SrCu(SO4)2 (P-1); r2SCAN; electron m* at 19° relative to the a axis 8.9 m_e
SrCaSnP2O8 (P21/m, #11); r2SCAN; electron effective mass along [010] 1.1 m_e; effective electron mass in the a direction 1.6 m_e
Ti2KCl6 (C2/m, #12); r2SCAN+U+rVV10; electron effective mass along [010] 3.4 m_e; effective electron mass in the a direction 3.8 m_e
Tc2CdO8 (P-3m1, #164); r2SCAN+rVV10; effective mass of conduction electrons within the a–b plane 8.3 m_e; m_e* along c 3.1 m_e
K6H2ClF3 (C2/m, #12); r2SCAN; electron effective mass along [010] 0.73 m_e; effective mass of electrons at an angle of 11° to the normal of the ab plane 0.85 m_e; electron m* at 11° relative to the a axis 1.3 m_e
ordered MgTe0.5Se0.5 (I-42d, #122); r2SCAN+rVV10; effective mass of conduction electrons within the a–b plane 0.21 m_e; m_e* along c 0.21 m_e
Sc2YRb3Se6 (C2/m, #12); r2SCAN+rVV10; electron effective mass along [010] 0.58 m_e; electron m* at 3° relative to the a axis 0.60 m_e; effective mass of electrons at an angle of 3° to the normal of the ab plane 0.94 m_e
NbNp2Na3N6 (P-1, #2); r2SCAN; electron effective mass m_e* (13° off the b-axis) 4.7 m_e; m_e* (21° from [101]) 12 m_e; m_e* (14° from [10−1]) 24 m_e
NaTaN2 (R-3m); r2SCAN; effective mass of conduction electrons within the a–b plane 0.56 m_e; m_e* along c 1.1 m_e
Sn2CeNaBr8 (P2/m, #10); r2SCAN+U; electron effective mass along [101] 17 m_e; m_e* (4° from [10−1]) 44 m_e
BiFe(AsO4)2 (I-4m2); r2SCAN+U; effective mass of conduction electrons within the a–b plane 35 m_e; m_e* along c 14 m_e
BiNa5Se4 (Immm, #71); r2SCAN+rVV10; effective electron mass in the a direction 0.15 m_e; electron effective mass along [010] 0.44 m_e; m_e* along c 14 m_e
BaSrPdF6 (Aea2); r2SCAN; electron effective mass along [010] 24 m_e; effective electron mass in the a direction 24 m_e
FeCuBaF7 (C2, #5); r2SCAN+U; electron effective mass along [010] 25 m_e; m_e* along c 26 m_e
C10H4O2S2 (P21/c); r2SCAN+rVV10; effective electron mass in the a direction 1.7 m_e; electron effective mass along [010] 1.9 m_e; conduction-band effective mass normal to the (001) plane 18 m_e
MgLa6Ge2Se14 (P3, #143); r2SCAN+rVV10; effective mass of conduction electrons within the a–b plane 1.6 m_e; m_e* along c 0.47 m_e
C14H18N3OP (Cmc21); r2SCAN+rVV10; electron effective mass along [010] 1.2 m_e; effective electron mass in the a direction 1.3 m_e; m_e* along c 2.0 m_e
ScGdCs2S4 (P-3m1, #164); r2SCAN+rVV10; effective mass of conduction electrons within the a–b plane 0.62 m_e; m_e* along c 0.77 m_e
Ga2AtBr (C2/m, #12); r2SCAN+rVV10; m_e* (3° from a*) 0.29 m_e; electron effective mass along [010] 0.39 m_e; electron m* at 3° relative to the c axis 0.76 m_e
SrGa2Si2O8 (P21/c); r2SCAN; m_e* (18° from [101]) 0.48 m_e; electron effective mass perpendicular to that direction 0.46 m_e
C13H12Cl2FeN3O3 (P-1, #2); r2SCAN+rVV10; electron m* at 2° relative to the a axis 15 m_e
C11H16N4O2S (P-1, #2); r2SCAN+rVV10; m_e* (11° from [011]) 10 m_e; m_e* (28° from a*) 36 m_e
CsLaSiSe4 (P21); r2SCAN+rVV10; electron effective mass along [010] 0.72 m_e; effective electron mass in the a direction 1.6 m_e; conduction-band effective mass normal to the (001) plane 7.5 m_e
Ca4P2O (I4/mmm); r2SCAN; effective mass of conduction electrons within the a–b plane 0.26 m_e; m_e* along c 1.1 m_e